| compound | system | functional | remark | result |
|---|---|---|---|---|
| the reaction Al(N(CH3)2)2Cl* → Al(N(CH3)2)Cl* + N(CH3)2* on Al-terminated Al3Ta(110) | - | rev-vdW-DF2 | - | transition-state Al–N bond length for the bond being broken 2.85 Å; magnitude of the imaginary frequency at the transition state in the rigid-slab approximation 179 cm-1; net atomic Bader charges summed over the adsorbate in the transition state -1.20 e; zero-point energy contribution to the forward activation barrier -0.04 eV |
| Al(CH3CH(CH2)CH3)(Me-amd)(ads) → Al(CH3CH(CH2)CH3)(ads) + Me-amd(ads) on Al3Sc(111) (Al/Sc termination) | Me-amd: N,N'-dimethylacetamidinate | rev-vdW-DF2 | DFT didn't follow the whole path | transition-state Al–N bond length for the bond being broken 1.98 Å; magnitude of the imaginary frequency at the transition state in the rigid-slab approximation 110 cm-1; net atomic Bader charges summed over the adsorbate in the transition state -0.63 e; zero-point energy contribution to the forward activation barrier 0.01 eV |
| the reaction Al(iPr-amd)(CH3)* → Al(CH3)* + iPr-amd* on Al/Co-terminated CoAl(110) | iPr-amd: N,N'-diisopropylacetamidinate | rev-vdW-DF2 | - | transition-state Al–N bond length for the bond being broken 2.46 Å; magnitude of the imaginary frequency at the transition state in the rigid-slab approximation 59 cm-1; net atomic Bader charges summed over the adsorbate in the transition state -0.16 e; zero-point energy contribution to the forward activation barrier -0.03 eV |
| formation of Al(N(CH3)2)(Me-amd)* and N(CH3)2* from the surface-bound amidinate complex Al(N(CH3)2)2(Me-amd) on the Al/Ir-terminated (110) facet of IrAl | Me-amd: N,N'-dimethylacetamidinate | rev-vdW-DF2 | - | transition-state Al–N bond length for the bond being broken 2.97 Å; magnitude of the imaginary frequency at the transition state in the rigid-slab approximation 69 cm-1; net atomic Bader charges summed over the adsorbate in the transition state 0.06 e; zero-point energy contribution to the forward activation barrier -0.11 eV |
| Al(N(CH3)3)* → Al* + N(CH3)3* on the Co(0001) surface | - | rev-vdW-DF2 | - | transition-state Al–N bond length for the bond being broken 3.48 Å; magnitude of the imaginary frequency at the transition state in the rigid-slab approximation 48 cm-1; net atomic Bader charges summed over the adsorbate in the transition state 0.88 e; zero-point energy contribution to the forward activation barrier -0.08 eV |
| reaction Al(iPr-amd)I* → AlI* + iPr-amd* on Al/Ni-terminated NiAl(110) | iPr-amd: N,N'-diisopropylacetamidinate | rev-vdW-DF2 | the saddle has no imaginary mode on a rigid slab; the barrier may be far too high, as the path may not begin at the reactant's lowest pose; DFT didn't follow the whole path | transition-state Al–N bond length for the bond being broken 3.80 Å; net atomic Bader charges summed over the adsorbate in the transition state -0.47 e; zero-point energy contribution to the forward activation barrier -0.03 eV |
| the reaction Al(N(CH3)3)* → Al* + N(CH3)3* on Rh(111) precovered with 9.9 AlCl per nm² | 1.01 nm² cell | rev-vdW-DF2 | the saddle has no imaginary mode on a rigid slab; the surface itself rearranges; the layer rearranges into a higher form than its reference, and a lower one may exist | transition-state Al–N bond length for the bond being broken 3.09 Å; net atomic Bader charges summed over the adsorbate in the transition state 1.99 e |
| reaction Al(Me-amd)(CH3)2* → Al(CH3)2* + Me-amd* on Ru(10-11) | Me-amd: N,N'-dimethylacetamidinate | rev-vdW-DF2 | - | transition-state Al–N bond length for the bond being broken 2.78 Å; magnitude of the imaginary frequency at the transition state in the rigid-slab approximation 126 cm-1; net atomic Bader charges summed over the adsorbate in the transition state 0.14 e; zero-point energy contribution to the forward activation barrier -0.04 eV |
| loss of one N(CH3)2 ligand from Al(N(CH3)2)2Cl* to form Al(N(CH3)2)Cl* and N(CH3)2* on aluminum-terminated Al3Ti(110) | - | rev-vdW-DF2 | - | transition-state Al–N bond length for the bond being broken 2.83 Å; magnitude of the imaginary frequency at the transition state in the rigid-slab approximation 163 cm-1; net atomic Bader charges summed over the adsorbate in the transition state -1.39 e; zero-point energy contribution to the forward activation barrier -0.04 eV |
| the reaction Al(N(CH3)2)* → Al* + N(CH3)2* on Mo(111) | - | rev-vdW-DF2 | - | transition-state Al–N bond length for the bond being broken 2.64 Å; magnitude of the imaginary frequency at the transition state in the rigid-slab approximation 126 cm-1; net atomic Bader charges summed over the adsorbate in the transition state 0.07 e; zero-point energy contribution to the forward activation barrier -0.04 eV |
| reaction Al(Me-amd)(CH3)* → Al(CH3)* + Me-amd* on Cu(111) | Me-amd: N,N'-dimethylacetamidinate | rev-vdW-DF2 | - | transition-state Al–N bond length for the bond being broken 2.96 Å; magnitude of the imaginary frequency at the transition state in the rigid-slab approximation 53 cm-1; net atomic Bader charges summed over the adsorbate in the transition state 0.44 e; zero-point energy contribution to the forward activation barrier -0.01 eV |
| AlH(N(CH3)3)* → AlH* + N(CH3)3* on Al/Rh-terminated RhAl(110) | - | rev-vdW-DF2 | further bonds break past the saddle | transition-state Al–N bond length for the bond being broken 3.64 Å; magnitude of the imaginary frequency at the transition state in the rigid-slab approximation 52 cm-1; net atomic Bader charges summed over the adsorbate in the transition state 0.77 e; zero-point energy contribution to the forward activation barrier -0.10 eV |
| reaction Al(Me-amd)(CH3)2* → Al(CH3)2* + Me-amd* on Ni(111) | Me-amd: N,N'-dimethylacetamidinate | rev-vdW-DF2 | - | transition-state Al–N bond length for the bond being broken 2.85 Å; magnitude of the imaginary frequency at the transition state in the rigid-slab approximation 70 cm-1; net atomic Bader charges summed over the adsorbate in the transition state 0.15 e; zero-point energy contribution to the forward activation barrier -0.04 eV |